Formula & Space group & Case & Theory & Static permittivity, as AMSET was given it & Polar phonon's effective energy [meV] \\
\hline
Rb$_4$OBr$_2$ & I4/mmm & temperature: 300, carriers: electrons, doping: 19 & phonons at Γ and the response to a field (r2SCAN+rVV10) & 8.9 & 18 \\